tetragonal Mg7Ge2Bi2 (space group P-4m2) by r2SCAN -> lattice thermal conductivity κa at 300 K from r2SCAN BTE calculations 2.94 W/m·K, phonon thermal conductivity along b at 300 K from r²SCAN Boltzmann transport calculations 2.94 W/m·K, lattice thermal conductivity κL in the c direction at 300 K from the phonon BTE with the r2SCAN functional 1.18 W/m·K, Λ50 at 300 K (phonon BTE, r2SCAN) 20.6 nm, κL (avg., isotopically pure, 300 K, r2SCAN-BTE) 2.40 W/m·K, four-phonon scattering fraction for heat-carrying modes at 300 K from the Boltzmann transport equation with r2SCAN 10.5 %
monoclinic Cu2HgSiSe2S2 (space group C2) by r2SCAN -> lattice thermal conductivity κa at 300 K from r2SCAN BTE calculations 1.12 W/m·K, phonon thermal conductivity along b at 300 K from r²SCAN Boltzmann transport calculations 1.35 W/m·K, lattice thermal conductivity κL in the c direction at 300 K from the phonon BTE with the r2SCAN functional 1.51 W/m·K, Λ50 at 300 K (phonon BTE, r2SCAN) 56.2 nm, κL (avg., isotopically pure, 300 K, r2SCAN-BTE) 1.30 W/m·K, four-phonon scattering fraction for heat-carrying modes at 300 K from the Boltzmann transport equation with r2SCAN 24.6 %